Simulation summary

Mo diffusion along the coincidence interface of Rh(111) with N-terminated TiN(111), matched at 16:13 surface cells, rotated by 13.9°, TiN strained by -0.4% and -0.4%
functional: RPBE
remark: the same calculation in r2SCAN missed its lab check; an idealized interface
energy of Mo in the substitutional position above its ground-state configuration there: 0.00 eV
E(Mo_Rh + V_Rh pair) − E(most stable Mo state there): 0.32 eV

lattice diffusion of Mo in Cu
functional: DFT (r2SCAN)
remark: this method missed its lab check
energy of Mo in the substitutional position above its ground-state configuration there: 0.00 eV
E(Mo_Cu + V_Cu pair) − E(most stable Mo state there): 1.12 eV